Computed values

Compound  Case  Functional  Remark  Average magnitude of C_Q = e²qQ/h for ¹⁷O over the 3 sites with a bonding environment of 1 In and 2 Zn [MHz]
InGaZnO4 in the amorphous phase  O atom (of those within 4 Å) whose 1s level changes most at an O vacancy (charge +2)  LAK on r2SCAN geometries  such values missed their lab check; a learned potential made the glass; some sites include a lasting rearrangement of the glass  3.58